Calculated properties

With PBEsol on HSE06 geometries, we obtain for Co at the La position (CoLa) in hexagonal La2O3 in P-3m1 (charge +3, spin 5/2, about Cs symmetry, nucleus: La with 7 O at 2.34 to 2.72 Å, 3.99 Å from the atom with the most spin, mean of 2 alike) (remark: hardly checked against measurements for such a metal; a lower, rearranged state exists; not a gapped ground state in this method; the isotropic part lacks core polarization) an isotropic ¹³⁹La hyperfine coupling a of 3.71 MHz and an axial ¹³⁹La hyperfine coupling b (A∥ = a + 2b) of 1.43 MHz.